Calculated properties

Calculations on Ba2IrO3(010) (Immm, orthorhombic) (8.0 Å thin film) with HSE03 (remark: doubtful: it includes the strain energy of another functional's geometry) yield a surface energy per unit area of 0.93 J m-2.

Calculations on Sn5S6Se4 (C2/m) with HSE06+D3 yield a V/N of 24.8 Å^3/atom.

Calculations on K2YO6I(110) (Fm-3m, cubic) (5.8 Å thin film) with HSE12 yield a theoretical minimum direct band gap of 4.237 eV.

With DD-r2SCANH, we obtain for ordered Cd0.25Zn0.75Te (R3m, rhombohedral) a theoretical widest DOS gap near the Fermi level EF of 2.089 eV and a theoretical E_gap (HOMO-LUMO) of 2.089 eV.

With BEEF-vdW, we obtain for Ni incorporated on the Cu sublattice (Ni_Cu) in Cu3Sn (P6_3/mmc, hexagonal) (1 out of 18) a DOS near EF (about ±0.4 eV) of 0.291 states/eV per atom.

With MACE-MPA-0 (machine-learned potential), we obtain for Sc2Fe3Cu(10-10) (P6_3/mmc, hexagonal) (12.5 Å thin film) a surface energy per unit area of 1.72 J m-2.

With PBEsol, we obtain for a neutral Ga monovacancy (V_Ga) (site 3 of 4) in Ga2AlPSb2 (P1, triclinic) (36 atoms per supercell) a theoretical E_gap (HOMO-LUMO) of 0.000 eV.

Calculations on Sn incorporated on the In sublattice (Sn_In) (4-fold site) in MgMnIn4S8 (R3m, rhombohedral) (1 out of 8) with MS0 (remark: not the ground state) yield a DOS near EF (about ±0.4 eV) of 0.089 states/eV per atom, a spin polarisation near the Fermi level of 49.01 %, a total magnetic moment per cell of 9.011 μB and a largest local magnetic moment (spin contribution) of 4.403 μB.

Calculations on FeCo8Ni3 (P-31m) with r2SCAN yield a DOS near EF (about ±0.4 eV) of 0.792 states/eV per atom, a spin polarisation near the Fermi level of -63.25 % and a largest local magnetic moment (spin contribution) of 2.831 μB.

With r2SCAN+D3(BJ), we obtain for HfSTe (P2_1/m, monoclinic) a V/N of 27.6 Å^3/atom.

Calculations on Ga2AlP2Sb(010) (Cm, monoclinic) (8.0 Å thin film) with PBEsol+D3(BJ) (remark: doubtful: it includes the strain energy of another functional's geometry) yield a surface energy per unit area of 1.00 J m-2.

With PBEsol, we obtain for LaCo2 (P6/mmm) a DOS near EF (about ±0.2 eV) of 0.995 states/eV per atom, an average Fermi velocity of 2.094 10⁵ m/s, a spin polarisation near the Fermi level of -60.05 % and a largest local magnetic moment (spin contribution) of 0.799 μB.

With r2SCAN, we obtain for Sc3TaNb2C6(010) (C2/m, monoclinic) (9.5 Å thin film) a surface energy per unit area of 3.07 J m-2.

With SG4, we obtain for Nb5Ir4Rh (P4/mmm, tetragonal) a theoretical band-gap energy of 0.00 eV.

Calculations on a neutral Ba monovacancy (V_Ba) in ordered BaMg1.5Zn0.5 (R-3m, rhombohedral) (24-atom supercell, elemental reference states) with HSE06 (remark: doubtful: it includes the strain energy of another functional's geometry) yield an E_form of 1.14 eV.

Calculations on NaAg2AsO4(100) (I-42m, tetragonal) (7.4 Å thin film) with PBEsol yield a surface energy per unit area of 0.64 J m-2.

Calculations on AgIBr2(100) (C2/m, monoclinic) (14.7 Å thin film) with PBEsol yield an ionization potential (IP) of 5.52 eV.

Calculations on NbWRh2Ni4 (Cmmm, orthorhombic) with LDA yield a DOS near EF (about ±0.4 eV) of 0.929 states/eV per atom.

With LDA, we obtain for nickel monosilicide (Pmmn, orthorhombic) a DOS near EF (about ±0.4 eV) of 0.276 states/eV per atom.

With HSE06+D3, we obtain for ordered In0.75Ga0.25Te0.25Se0.75 (Pm, monoclinic) an energy relative to the composition-weighted average of In3GaSe4 and In3GaTe4 in their R3m forms of 18.67 meV/atom.

Calculations on the (100) surface of Pd3Ag8 (C2/m) (8.6 Å film) with PBEsol yield a DOS near EF (about ±0.2 eV) of 0.262 states/eV per atom.

With r2SCAN, we obtain for CaNb2Ir2 (I4/mmm) a DOS near EF (about ±0.4 eV) of 0.488 states/eV per atom, a Hill shear modulus of 54.96 GPa, a VRH Young's modulus of 147.7 GPa, a VRH Poisson's ratio of 0.344, a vL (polycrystal) of 4.841 km s⁻¹ and a transverse acoustic velocity vT in polycrystalline form of 2.363 km s⁻¹.

With r2SCAN, we obtain for YNiAl4 (P2_1/m, monoclinic) a unit cell dimension a of 4.044 Å, a unit-cell edge length b of 6.575 Å and a cell parameter along the c axis of 7.939 Å.

Calculations on Ru6CoCuAl8 (P4/mmm, tetragonal) with HSE12 (remark: doubtful) yield a DOS near EF (about ±0.4 eV) of 0.276 states/eV per atom.

Calculations on a neutral La interstitial (La_i) in La2AgBi (P4/mmm, tetragonal) (32-atom supercell, elemental reference states) with LDA (remark: doubtful: it includes the strain energy of another functional's geometry) yield an E_form of 1.18 eV.

Calculations on ordered Mg0.75Cd0.25O (Cmmm, orthorhombic) with r2SCAN yield a unit cell dimension a of 6.186 Å, a unit-cell edge length b of 8.719 Å and a cell parameter along the c axis of 3.070 Å.

With SCAN+rVV10, we obtain for LuH2O2Cl(010) (P2_1/m, monoclinic) (6.9 Å thin film) a CBM depth below vacuum of 2.54 eV.

Calculations on Hf incorporated on the Ti sublattice (Hf_Ti) in TiVRu (I4mm, tetragonal) (1 out of 9) with PBEsol yield a ΔE_sub of 0.51 eV.

Calculations on Al incorporated on the In sublattice (Al_In) (next to 3 Co, 3 Cu and 3 In) in CoCuIn2 (P6/mmm, hexagonal) (1 out of 18) with PBEsol yield a DOS near EF (about ±0.4 eV) of 0.705 states/eV per atom, a spin polarisation near the Fermi level of -50.09 %, a total magnetic moment per cell of 8.834 μB and a largest local magnetic moment (spin contribution) of 1.018 μB.

Calculations on TiAu2Zn2 (Cmcm, orthorhombic) with LDA yield a DOS near EF (about ±0.2 eV) of 0.420 states/eV per atom.

Calculations on B5As3Sb2(100) (C2, monoclinic) (7.8 Å thin film) with PBEsol yield a CBM depth below vacuum of 4.86 eV.

With PBEsol, we obtain for the (110) surface of Fe4Pt (I4/m) (4.6 Å film) a work function Φ of 4.07 eV.